{"compound": "wurtzite AlN", "space_group": "P63mc", "system": "Ca on Al's site next to Ca on Al's site, charge -1, spin 1/2, about Cs symmetry, nucleus: Ca with 4 N at 2.18 to 2.24 Å, part of the defect, 2.21 Å from the atom with the most spin", "method": "HSE06", "remark": "the isotropic part lacks core polarization", "A_iso(⁴³Ca) [MHz]": -11.0, "anisotropic ⁴³Ca hyperfine constant b (A∥ = a + 2b) [MHz]": -6.34}